Computed values

Compound & Space group & System & Functional & Calculated HOMO-LUMO gap [eV] \\
\hline
As8 Sc3 Y5 & R3̄m & neutral Sc-on-Y antisite defect (Sc_Y) (site 2 of 3), supercell size: 32 atoms & MN12-SX & 0.192 \\